Computed values

Calculations on tetragonal Y2ScGe2 (P4/mbm, tetragonal) with SevenNet-0 (machine-learned potential) yield an arithmetic mean of the Voigt and Reuss shear moduli of 24.06 GPa, an aggregate Young's modulus Y (VRH) of 65.03 GPa, an elastic tensor component C11 of 105.9 GPa, an elastic tensor component C12 of 55.53 GPa, an elastic tensor component C13 of 59.64 GPa and an elastic tensor component C33 of 94.69 GPa. With SevenNet-l3i5 (machine-learned potential), we obtain for tetragonal La2PdN2 (I4/mmm, tetragonal) an arithmetic mean of the Voigt and Reuss shear moduli of 45.52 GPa, an aggregate Young's modulus Y (VRH) of 120.7 GPa, an elastic tensor component C11 of 178.7 GPa, an elastic tensor component C12 of 91.89 GPa, an elastic tensor component C13 of 57.58 GPa and an elastic tensor component C33 of 274.8 GPa. With SevenNet-0 (machine-learned potential), we obtain for FePd2Cu (P4/mmm) (remark: doubtful: it relaxed to a cell whose proportions differ from the given one's by over 8%) an arithmetic mean of the Voigt and Reuss shear moduli of 30.22 GPa, an aggregate Young's modulus Y (VRH) of 84.48 GPa, an elastic tensor component C11 of 180.7 GPa, an elastic tensor component C12 of 140.2 GPa, an elastic tensor component C13 of 134.5 GPa and an elastic tensor component C33 of 130.5 GPa. Calculations on trigonal Nb4RuRhAl6 (P-3m1, trigonal) with HSE06 yield an arithmetic mean of the Voigt and Reuss shear moduli of 102.8 GPa, an aggregate Young's modulus Y (VRH) of 259.2 GPa, an ω_max(Γ) of the simulation cell of 522.1 cm^-1, a mixing enthalpy with respect to P63/mmc Nb2RhAl3 and P63/mmc Nb2RuAl3 of -4.384 meV per atom, a Voigt-Reuss-Hill Poisson ratio ν_VRH of 0.260 and an aggregate compressional wave velocity V_P of 6.893 km/s. Calculations on orthorhombic IrAgPtNiAl4 (Amm2, orthorhombic) with PET-OMat-S (machine-learned potential) yield an arithmetic mean of the Voigt and Reuss shear moduli of 36.91 GPa, an aggregate Young's modulus Y (VRH) of 101.9 GPa, an ω_max(Γ) of the simulation cell of 378.8 cm^-1, a mixing enthalpy with respect to I4mm IrPt2NiAl4 and I4mm IrAg2NiAl4 of 7.748 meV per atom, a Voigt-Reuss-Hill Poisson ratio ν_VRH of 0.381 and an aggregate compressional wave velocity V_P of 4.464 km/s. Calculations on tetragonal KRb4AuO2Te (P4/mmm, tetragonal) with r²SCAN yield an arithmetic mean of the Voigt and Reuss shear moduli of 10.52 GPa, an aggregate Young's modulus Y (VRH) of 27.32 GPa, an elastic tensor component C11 of 41.22 GPa, an elastic tensor component C12 of 7.60 GPa, an elastic tensor component C13 of 14.02 GPa and an elastic tensor component C33 of 53.20 GPa. With MACE-MPA-0 (machine-learned potential), we obtain for monoclinic Sc6N5 (C2/m, monoclinic) an arithmetic mean of the Voigt and Reuss shear moduli of 119.0 GPa, an aggregate Young's modulus Y (VRH) of 281.8 GPa, a Voigt-Reuss-Hill Poisson ratio ν_VRH of 0.184, an aggregate compressional wave velocity V_P of 8.715 km/s, a polycrystalline transverse sound velocity of 5.423 km/s and a Debye temperature (elastic) of 763.1 K. Calculations on TiCo3Al2 (Cmmm) with PET-OMat-S (machine-learned potential) yield an arithmetic mean of the Voigt and Reuss shear moduli of 73.44 GPa, an aggregate Young's modulus Y (VRH) of 193.1 GPa, a Voigt-Reuss-Hill Poisson ratio ν_VRH of 0.315, an aggregate compressional wave velocity V_P of 6.535 km/s, a polycrystalline transverse sound velocity of 3.397 km/s and a Debye temperature (elastic) of 492.8 K.